Simulation summary

When an inhibitor layer of butanoic acid (bound by nPrCOOH → C4H7O2* + ½ H2) on bare (0001) face of ruthenium (surface cell area 1.57 nm²) is calculated with rev-vdW-DF2//r²SCAN+rVV10 (remark: r2SCAN+rVV10 missed its lab check on layers' densities and losses), the reaction energy per added molecule (from 4.4 to 5.1 per nm²) is -1.47 eV, the reaction energy per added molecule (from 5.1 to 5.7 per nm²) is -1.21 eV, the reaction energy per added molecule (from 5.7 to 6.3 per nm²) is -0.96 eV and the reaction energy per added molecule (from 6.3 to 7 per nm²) is 0.99 eV.
We ran LAK + defect scattering theory on Zn on Si's site in CoSi [P213] (remark: not checked against measurements; only the initial slope, as a whole at.% may add far less; may not be converged with the cell's size) and found that its residual resistivity in the dilute limit is 306 μΩ cm per at.%.
We ran ωB97X-D3(BJ) on the post-reaction complex in the gas-phase reaction of NH3 with SiF(OSiH3)3 to give HF and Si(NH2)(OSiH3)3 (singlet; second reactant: a molecular model of a fluoride; surface modeled: silica) and found that its H-N distance (bond that the reaction breaks) is 1.64 Å, its H-N Mayer bond order (bond that the reaction breaks) is 0.15, its Si-F distance (bond that the reaction breaks) is 3.16 Å, its Si-F Mayer bond order (bond that the reaction breaks) is 0.08, its H-F distance (bond that the reaction forms) is 0.97 Å and its H-F Mayer bond order (bond that the reaction forms) is 0.83.
We ran HSE06 on r²SCAN geometries on a metal with a share of the trapped electrons at interstitial H (charge -1; with two electrons trapped on metals) in amorphous In-Ga-Zn oxide (In:Ga:Zn = 3:1:1) (remark: such values missed their lab check, which had only other elements; a learned potential made the glass; most sites may ionize in a larger cell; most sites include a lasting rearrangement of the glass; most sites are probably less stable than at charge +1) and found that its size of the quadrupole coupling C_Q of ¹¹⁵In (mean over the 5 sites where it's bonded to 5 O) is 192 MHz.
When the gas-phase reaction W(NtBu)2(NH2)2 → W(NtBu)2(NH2) + NH2 is calculated with a collision-limit estimate on r²SCAN-D4//PBE0-D3(BJ) (remark: not checked against measurements), the log10 of an upper bound on the high-pressure rate constant in s⁻¹ (200 °C) is -24.0, the log10 of an upper bound on the high-pressure rate constant in s⁻¹ (300 °C) is -16.6 and the log10 of an upper bound on the high-pressure rate constant in s⁻¹ (400 °C) is -11.4.
When Pb on Si's site in 3C-SiC [F-43m] (neutral) is calculated with PBEsol (partly with r²SCAN force constants) + T-matrix and Boltzmann transport (remark: the same calculation in r2SCAN missed its lab check; from a small supercell, whose images affect the defect strongly), the lattice thermal conductivity at 300 K (1e17 defects/cm³) is 477 W/(m K), the lattice thermal conductivity at 300 K (1e18 defects/cm³) is 448 W/(m K), the lattice thermal conductivity at 300 K (1e19 defects/cm³) is 348 W/(m K) and the lattice thermal conductivity at 300 K (1e20 defects/cm³) is 163 W/(m K).
When the gas-phase ion-pair formation e⁻ + Me2NNH2 → CH3NNH2⁺ + CH3⁻ + e⁻ (parent molecule: 1,1-dimethylhydrazine) is calculated with CCSD(T)//ωB97X-D3(BJ) (remark: not checked against measurements), the thermochemical threshold energy at 0 K is 9.64 eV.
When rhodium (Rh) [Fm-3m, No. 225] is calculated with r²SCAN with spin–orbit coupling (remark: not checked against measurements), the electron-phonon coupling constant λ is 0.412, the transport electron-phonon coupling constant λ_tr is 0.441 and the logarithmic average phonon energy ω_log is 21.2 meV. Measurements on it find an electron–phonon coupling constant of 0.27 (empirical, from tunnelling, Tc and specific heat).
When an O atom (bonded to 2 In and 1 Ga; 2.77 Å from the defect) at an O vacancy holding one H (charge +1; as H on metal; the missing O was bonded to 1 Ga and 2 Zn; nearest metals Ga at 1.5 Å, Zn at 2.0 Å, Zn at 2.6 Å, Ga at 2.9 Å and Ga at 2.9 Å) in amorphous phase of InGaZnO4 (3 K/ps quench) is calculated with LAK on r²SCAN geometries (remark: such values missed their lab check; a learned potential made the glass; includes a lasting rearrangement of the glass), the quadrupole coupling C_Q of ¹⁷O is 4.26 MHz.
When the gas-phase dissociative ionization e⁻ + SiH(OMe) → Si(OMe)⁺ + H + 2 e⁻ is calculated with PBE0-D3(BJ)//ωB97X-D3(BJ) (remark: not checked against measurements), the thermochemical threshold energy at 0 K is 9.37 eV.
We ran r²SCAN on a substitutional C impurity at the B site in Al7BN8 [Cm, No. 8] (chemically ordered alloy) and found that its distance from the C atom to its nearest neighbour, N (charge +1) is 1.42 Å, its displacement of the C atom from the lattice site (charge +1) is 0.50 Å, its distance from the C atom to its nearest neighbour, N (charge 0) is 1.48 Å, its displacement of the C atom from the lattice site (charge 0) is 0.48 Å, its distance from the C atom to its nearest neighbour, N (charge -1) is 1.55 Å and its displacement of the C atom from the lattice site (charge -1) is 0.97 Å.
We ran ωB97X-D3(BJ) on gaseous PtBr2⁻ (doublet, anion of: platinum dibromide) and found that its Pt-Br distance (center to ligand) is 2.386 Å and its Br-Pt-Br angle is 180 degrees.
We ran rev-vdW-DF2 on the reaction CH3C(CH2)CH2* → tmm* + H* on Mo/N-terminated β-Mo2N(001) (tmm: trimethylenemethane) (remark: this method missed its lab check) and found that its activation barrier from the adsorbed reactant is 0.27 eV.
When an ordered monolayer of the carboxylic acid C12H25NO2 (R-COOH → RCOO* + ½ H2, R = 11-aminoundecyl) on Cu(111) (clean surface) (surface density 4.55 molecules per nm², 1 in each cell) is calculated with rev-vdW-DF2 (remark: this kind of calculation missed its lab check; such tilts were far too large), the tilt of the tails from the surface normal is 38 degrees.
We ran r²SCAN with spin–orbit coupling + Boltzmann transport on CaAg2Ge2 [I4/mmm, No. 139] (remark: the same calculation in r2SCAN missed its lab check) and found that its phonon-limited resistivity at 373 K (along a) is 18.1 μΩ cm, its phonon-limited resistivity at 373 K (along c) is 10.7 μΩ cm and its phonon-limited resistivity at 373 K (averaged over directions) is 14.7 μΩ cm.
When the band of the bend of SiH bonded to three Si (4 modes per cell) at the reacting site before the step H* + H* → H2(g) (at the two atoms of one dimer (Si-H and Si-H)) on Si(001)-2×1 without spectator adsorbates (2.4 nm² surface cell) is calculated with r²SCAN+rVV10, the harmonic wavenumber (intensity-weighted mean) is 624 cm-1 and the harmonic wavenumber with D in place of H is 458 cm-1.
We ran r²SCAN+rVV10 on the anatase polymorph of TiO2 (P41212 phase, epitaxially strained in the (001) plane to match SrRuO3) (remark: not checked against measurements) and found that its mean bond length of Ti is 1.958 Å, its shortest bond of Ti is 1.904 Å, its effective coordination number of Ti is 5.8, its largest displacement of Ti from its ideal site is 0.15 Å and its largest displacement of O from its ideal site is 0.06 Å.
We ran RPBE//rev-vdW-DF2 on SiH3SiH2 adsorbed on the Mo(110) surface precovered with 10.7 × 10^14 F atoms/cm² (supercell area of 1.12 nm²) (remark: the same calculation in rev-vdW-DF2 missed its lab check on clean surfaces; the layer rearranges into a higher form than its reference, and a lower one may exist; the layer has a lower arrangement that the search missed) and found that its formation energy (against SiH4(g) and H2(g)) is -1.30 eV and its change in adsorption energy from the clean surface (positive if weaker) is 0.29 eV.
When a C atom (in C9H17N2Zr; bonded to H, 2 C and Zr; one of 5 alike) of the adsorbed product of the step O-H* + ZrCp(NMe2)3 → O-Zr(C5H5)(NMe2)2* + HNMe2 on hydroxylated monoclinic ZrO2(-111) surface (4.5 bridging OH/nm²) (θ = 0.75 nm⁻²) is calculated with HSE06 ΔSCF on r²SCAN+rVV10 geometries (remark: not checked against measurements; the product may have lower forms), the core-level C 1s binding-energy shift (relative to C bonded to H, 2 C and Zr in gaseous ZrCp(NMe2)3) is -0.64 eV.
We ran LAK on N on O's site in a stack of amorphous HfO2 between W(110) electrodes (1.1 Å from the electrode's outer plane at interface 1, at a site bonded to 1 Hf + 3 W, 8.8×10¹³ per cm²) (remark: one site in one model) and found that its number of Bader electrons that the electrode gains from the defect is -0.31 and its Bader charge of the N atom is -1.70 e.
When Si on Al's site next to a vacancy of Al in alpha-Al2O3 [R-3c] (charge 0, spin 1, about C1 symmetry, nucleus: Al with 6 O at 1.82 to 2.00 Å, 1.94 Å from the atom with the most spin) is calculated with r²SCAN on HSE06 geometries (remark: the isotropic part lacks core polarization), the isotropic ²⁷Al hyperfine coupling a is -10.4 MHz and the axial ²⁷Al hyperfine coupling b (A∥ = a + 2b) is 0.50 MHz.
When amorphous In2O3 with one O atom replaced by Cl (O site originally coordinated by four In atoms at 2.09, 2.14, 2.21 and 2.27 Å) is calculated with r²SCAN (remark: a learned potential made the glass; not checked against measurements; one site in one model; in a larger cell the conduction band may take its electrons; includes a lasting rearrangement of the glass; a lower form of another sort isn't counted), the transition level below conduction band (+1/-1) is -0.82 eV.
When off-center substitutional Cl at the Al site in Zr4Al3 [P6/mmm, No. 191] is calculated with r²SCAN + defect scattering theory (remark: not checked against measurements; it's magnetic in only some functionals; may not be converged with the cell's size), the residual resistivity in the dilute limit (averaged over directions) is 43.6 μΩ cm per at.%, the residual resistivity in the dilute limit (along a) is 53.2 μΩ cm per at.% and the residual resistivity in the dilute limit (along c) is 24.4 μΩ cm per at.%.
When a Hf atom (bonded to 4 I, and to 2 O of the surface) of intact adsorbed HfI4 on a-SiO2 with OH coverage of 4.1 nm⁻² (θ = 0.69 nm⁻²) is calculated with PBEsol ΔSCF on r²SCAN+rVV10 geometries (remark: not checked against measurements; one small patch, and a learned potential made the glass; the surface is metastable, as it has a lower form; less sure for a transition metal in a compound), the core-level Hf 4f7/2 binding-energy shift (relative to Hf bonded to 4 I in gaseous HfI4) is -1.04 eV.
We ran r²SCAN on As on Hf's site in HfSiO4 [I41/amd] and found that its distance from the As atom to its nearest neighbour, O (charge -3) is 2.13 Å and its displacement of the As atom from the lattice site (charge -3) is 0.24 Å.
We ran PBEsol ΔSCF on r²SCAN geometries on the complex formed by a substitutional B impurity at the Si site and a vacant N site in sinoite (disilicon dinitride oxide) (charge 0, atom: B with 1 O at 1.38 Å and 2 N at 1.46 to 1.49 Å, part of the defect) (remark: such values missed their lab check, which had only other elements) and found that its core-level B 1s binding-energy shift (relative to B on Si's site at charge -1) is 0.94 eV.
When an O atom (bonded to 3 In and 1 Ga; to 2 In and 2 Ga without the defect; 2.51 Å from the defect) at interstitial H (charge -1; as H on metal; nearest metals Ga at 1.7 Å, Ga at 2.2 Å, In at 2.3 Å, In at 2.9 Å and Ga at 3.1 Å) in amorphous indium-gallium oxide (1:1 In:Ga) is calculated with r²SCAN (remark: such values missed their lab check; a learned potential made the glass; usually not the lowest form at this charge; includes a lasting rearrangement of the glass), the quadrupole coupling C_Q of ¹⁷O is 2.48 MHz and the field-gradient asymmetry η is 0.34.
We ran r²SCAN on LiRhIn2 [Fm-3m, No. 225] and found that its lattice constant a is 6.4648 Å.
We ran GGA-PBEsol on polar orthorhombic (space group No. 29) Hf0.5Zr0.5O2 co-substituted with Gd (6.25% of cation sites) and Ga (6.25% of cation sites) plus compensating O-site vacancies (3.12% of O sites) (σ = 0, single SQS configuration, Hf14Zr14Gd2Ga2O62) and found that its mean static permittivity (at fixed strain) is 26.0, its static permittivity along the long axis a (at fixed strain) is 21.1, its static permittivity along b (at fixed strain) is 26.4 and its static permittivity along the polar axis c (at fixed strain) is 30.4.
We ran r²SCAN on a vacant Al site in Al2Ti [Cmmm, No. 65] (axes labelled so that a is shorter than b) (remark: this method missed its lab check on diffusion in compounds) and found that its effective formation energy (stoichiometric crystal at 300 °C) is 1.80 eV.
We ran DD-r²SCAN on Ir on Si's site in beta-Si3N4 [P63/m] (net spin 2 μB at charge -1 and 1 μB at charge -2) (remark: the spin is unsure; other motions may carry the capture; such barriers missed their lab check, and real ones can be far lower) and found that its Marcus capture barrier (electron capture at charge -1) is 0.73 eV.
We ran GGA-PBEsol on wurtzite GaN with Sc on 25% of the cation sites, with the dopants filling whole columns along c (stress-free, Ga36Sc12N48 cell, single domain) (remark: not checked against measurements) and found that its piezoelectric constant e33 is 1.36 C/m², its piezoelectric constant e31 is -0.48 C/m², its piezoelectric constant e15 is -0.28 C/m² and its piezoelectric constant e31,f of a clamped film is -1.05 C/m².